{"compound": "the gas-phase ion-pair formation e⁻ + Rh(CO)(PH3) → Rh(CO)⁻ + PH3⁺ + e⁻", "method": "ωB97M-V//ωB97X-D3(BJ)", "remark": "not checked against measurements; unsure, as CCSD(T) disagrees", "reaction threshold energy from thermochemistry at 0 K [eV]": 10.32}
{"compound": "the gas-phase dissociative ionization e⁻ + BMe2(iPr) → BMe(iPr) + CH3⁺ + 2 e⁻", "method": "B2GP-PLYP-D3(BJ)//ωB97X-D3(BJ)", "remark": "not checked against measurements", "reaction threshold energy from thermochemistry at 0 K [eV]": 14.10}
{"compound": "CO⁺ + AuCl + 2e⁻ fragmentation channel of gas-phase AuCl(CO) under electron impact", "method": "CCSD(T)//ωB97X-D3(BJ)", "remark": "not checked against measurements", "reaction threshold energy from thermochemistry at 0 K [eV]": 16.27}
{"compound": "the gas-phase dissociative electron attachment e⁻ + APTES → CH3CH2OSi(CH2CH2CH2)(OCH2CH3)2⁻ (rearranged) + NH2", "system": "parent molecule: (3-aminopropyl)triethoxysilane", "method": "r2SCAN-D4//ωB97X-D3(BJ)", "remark": "not checked against measurements", "reaction threshold energy from thermochemistry at 0 K [eV]": 2.16}
{"compound": "the gas-phase dissociative electron attachment e⁻ + CF3NO → CF3N⁻ + O", "system": "parent molecule: trifluoronitrosomethane", "method": "ωB97M-V//ωB97X-D3(BJ)", "remark": "not checked against measurements", "reaction threshold energy from thermochemistry at 0 K [eV]": 2.65}
{"compound": "e + BF3(THF) → BF2(THF)⁻ + F (gas-phase dissociative attachment, anion as a weakly bound complex of fragments)", "system": "thf: tetrahydrofuran", "method": "B2GP-PLYP-D3(BJ)//ωB97X-D3(BJ)", "remark": "not checked against measurements", "reaction threshold energy from thermochemistry at 0 K [eV]": 6.61}
{"compound": "dissociative attachment of a free electron to an isolated CdCl molecule producing Cd and Cl⁻", "method": "B2GP-PLYP-D3(BJ)//ωB97X-D3(BJ)", "remark": "not checked against measurements", "reaction threshold energy from thermochemistry at 0 K [eV]": -1.67}
{"compound": "gas-phase ion-pair formation e⁻ + VCp → V⁺ + Cp⁻ + e⁻", "method": "ωB97M-V//ωB97X-D3(BJ)", "remark": "not checked against measurements; unsure, as CCSD(T) disagrees", "reaction threshold energy from thermochemistry at 0 K [eV]": 8.25}
{"compound": "gas-phase dissociative electron attachment e⁻ + CuH(vtms) → Cu(vtms) + H⁻", "system": "vtms: vinyltrimethylsilane", "method": "B2GP-PLYP-D3(BJ)//ωB97X-D3(BJ)", "remark": "not checked against measurements", "reaction threshold energy from thermochemistry at 0 K [eV]": 3.05}
{"compound": "gas-phase DEA reaction CoHCl + e⁻ → CoCl⁻ + H", "method": "B2GP-PLYP-D3(BJ)//ωB97X-D3(BJ)", "remark": "not checked against measurements", "reaction threshold energy from thermochemistry at 0 K [eV]": 1.36}
{"compound": "the gas-phase dissociative ionization e⁻ + LuF3 → LuF2 + F⁺ + 2 e⁻", "method": "ωB97M-V//ωB97X-D3(BJ)", "remark": "not checked against measurements", "reaction threshold energy from thermochemistry at 0 K [eV]": 23.92}
{"compound": "gas-phase dissociative ionization e⁻ + Mg(NH2)(NEt2) → Mg(NH2)⁺ + NEt2 + 2 e⁻", "method": "r2SCAN-D4//ωB97X-D3(BJ)", "remark": "not checked against measurements", "reaction threshold energy from thermochemistry at 0 K [eV]": 9.95}
{"compound": "gas-phase DEA reaction CF3CHF + e⁻ → C2HF3⁻ + F", "system": "parent molecule: 1,2,2,2-tetrafluoroethyl radical", "method": "CCSD(T)//ωB97X-D3(BJ)", "remark": "not checked against measurements", "reaction threshold energy from thermochemistry at 0 K [eV]": 3.51}
{"compound": "the gas-phase dissociative ionization e⁻ + AlH2(AsH3) → AlH2⁺ + AsH3 + 2 e⁻", "method": "B2GP-PLYP-D3(BJ)//ωB97X-D3(BJ)", "remark": "not checked against measurements", "reaction threshold energy from thermochemistry at 0 K [eV]": 7.50}
{"compound": "the gas-phase ion-pair formation e⁻ + Co(CO)2(NO)(CNMe) → Co(CO)2(NO)⁺ + CNMe⁻ (as loosely held pieces) + e⁻", "system": "CNMe: methyl isocyanide", "method": "r2SCAN-D4//ωB97X-D3(BJ)", "remark": "not checked against measurements", "reaction threshold energy from thermochemistry at 0 K [eV]": 10.19}
{"compound": "gas-phase dissociative electron attachment e⁻ + Mo(SiMe3)F5 → Mo(SiMe3)F4 + F⁻", "method": "ωB97M-V//ωB97X-D3(BJ)", "remark": "not checked against measurements; the neutral has a lower form", "reaction threshold energy from thermochemistry at 0 K [eV]": 0.29}